Calculated properties

Q: What does RPBE on rescaled rev-vdW-DF2 geometries give for substitutional Ir at the Al site 4.2 Å below the Al/Ru-terminated RuAl(110) surface (remark: the same calculation in rev-vdW-DF2 missed its lab check on pure metals)?
A: The substitution energy of Ir for Al relative to bulk Ir and bulk Al is 2.00 eV.

Q: What does binary-encounter-Bethe (BEB) theory on G0W0 levels//ωB97X-D3(BJ) give for gaseous CH3CHF (name: 1-fluoroethyl radical) (remark: not checked against measurements)?
A: The position of the maximum in the electron ionisation cross-section is 88 eV.

Q: What does RPBE on r²SCAN geometries give for Ti on W's site in amorphous W64B20N16 (mean over sites) (remark: not checked against measurements; a learned potential made the glass; some hops end in hardly any well; sites were chosen for an easy hop of the host's atom)?
A: The jump barrier into an adjacent tungsten vacancy is 0.38 eV and the activation energy of the vacancy hop relative to that of W itself (difference in barriers minus vacancy binding) is -0.71 eV.

Q: What does optB88-vdW//rev-vdW-DF2 give for the step ZrF₄* + AlH₂* → AlH₂F* + ZrF₃* on ZrAl₃(110) (D0_23 structure, Al-terminated) (remark: this method puts whole depositions too far uphill)?
A: The reaction energy with each species adsorbed separately is 0.48 eV.

Task: estimate the TASK on r²SCAN geometries result for InAs (F-43m) with Hg replacing 1.56% of the In atoms (2.8×10²⁰ cm⁻³) (regular array of uncharged dopant atoms, r2SCAN+rVV10-optimized cell of the undoped host, spin-orbit effects omitted) (remark: not checked against measurements).
Answer: hole Fermi energy (E_v − E_F) with the acceptors replaced by host atoms and their holes compensated by jellium 0.119 eV

Task: estimate the r²SCAN-D4/SMD//B3LYP-D4 result for the silicon nitride wet-etch step in which aqueous F⁻ with NH₄⁺ breaks the Si-N bond of the model cluster Si(NHSiH₃)F₂-NHSiH₃ (associative route in 1 M pre-associated etchant with 3 extra explicit solvent waters) (remark: this method missed its lab check).
Answer: reactant-complex free energy at 25 °C, referenced to the free reactants 16.4 kJ mol⁻¹, G(TS1) − G(separated reactants) for Si–F formation at 25 °C 24.4 kJ mol⁻¹, ΔG of the first intermediate (adduct) vs. separated reactants at 25 °C -13.5 kJ mol⁻¹, Gibbs free energy of the second transition state (H transfer) relative to the separated reactants at 25 °C 14.5 kJ mol⁻¹, Gibbs free energy of the second intermediate (adduct) relative to the separated reactants at 25 °C 7.2 kJ mol⁻¹ and Gibbs free energy of TS3 (Si-O bond formation) relative to the separated reactants at 25 °C 40.7 kJ mol⁻¹

Q: What does r²SCAN+rVV10 give for the polar Pca2₁ phase of HfO₂ with 6.25 cat.% Ba and 6.25 cat.% Mo (no applied stress, one quasirandom Hf₂₈Ba₂Mo₂O₆₄ supercell, single-domain homogeneous reversal by way of the T phase (P4_2/nmc)) (remark: the tetragonal structure is distorted)?
A: The volume per cation site (TS) is 34.59 Å³ and the theoretical band gap E_g (at the transition state) is 2.37 eV.

Task: estimate the binary-encounter-Bethe (BEB) theory on G0W0 levels//ωB97X-D3(BJ) result for gaseous WF4Cl (name: chlorotetrafluorotungsten) (remark: not checked against measurements).
Answer: electron-impact total ionization cross section (TICS) at 10 eV 0.0390 Å², electron-impact total ionization cross section (TICS) at 12 eV 0.142 Å², electron-impact total ionization cross section (TICS) at 15 eV 0.526 Å², electron-impact total ionization cross section (TICS) at 20 eV 2.52 Å², electron-impact total ionization cross section (TICS) at 30 eV 6.23 Å² and electron-impact total ionization cross section (TICS) at 50 eV 9.94 Å²

Task: estimate the HSE06 result for a Si dangling bond (backed by two Si and one Ge, a centre of the Pb family) with N in place of the Si near the interface of SiO2 on Si0.75Ge0.25(001) strained to Si (0.9 Å into the Si0.75Ge0.25 from interface 1) (remark: one site in one model).
Answer: net spin moment, q = 0 0.00 μ_B, nearest-neighbor distance of the N atom, to Si, charge state 0 1.739 Å and IAO charge on the nitrogen atom (q = 0) -0.98 e

Q: What does RPBE//rev-vdW-DF2 give for SiH₃CH₃* → CH₃* + SiH₃* on tetragonal WSi₂(112) (Si-terminated) with 4.0 N(CH₃)₂/nm² preadsorbed (slab cell with a surface area of 1.24 nm²) (remark: not checked against measurements)?
A: The reaction energy with each species adsorbed separately is 0.32 eV.

Q: What does r²SCAN+rVV10 give for Rh_3 on OH-covered monoclinic HfO₂(1̄11) (terminal OH: 2.3 nm⁻², bridging OH: 2.3 nm⁻²) (non-reacted adsorption configuration) (remark: this method missed its lab check; rests on an intact structure that is metastable against reacting with the surface)?
A: The total energy difference, heaped or upright configuration minus flat-lying configuration is 0.35 eV.

Q: What does r²SCAN give for the Be-O pair (Be_Al–O_As) in aluminium arsenide (AlAs) (charge 0, C3v symmetry, local vibrational mode: the 6th highest of 7, in a phonon gap) (remark: its lab check passed, but had no case like this)?
A: The harmonic vibrational wavenumber is 270 cm⁻¹ and the harmonic frequency ω with the defect oxygen atom labeled as ¹⁸O instead of ¹⁶O is 261 cm⁻¹.